First-principles data

DFT (r2SCAN) run on tetragonal scandium germanide (Sc₅Ge₄) (P4₁2₁2) finished: density = 4.83 g/cm³, energy above competing phases = -6 meV/atom, cohesive energy = 4.89 eV/atom, states at Fermi level = 0.41 per eV per atom
DFT (r2SCAN) run on Zr12N16H (P1), no spin finished: density = 6.87 g/cm³, cohesive energy = 6.71 eV/atom, states at Fermi level = 0.134 per eV per atom
DFT (r2SCAN) run on cubic palladium selenide (Pd₃₇Se₃₀) (Pm3̄m) finished: density = 8.44 g/cm³, energy above competing phases = 4 meV/atom, cohesive energy = 3.75 eV/atom, states at Fermi level = 0.49 per eV per atom
DFT (r2SCAN) run on monoclinic silver niobium selenide (AgNb₂Se₄) (Cm) finished: density = 6.28 g/cm³, energy above competing phases = 26 meV/atom, cohesive energy = 4.53 eV/atom, states at Fermi level = 0.25 per eV per atom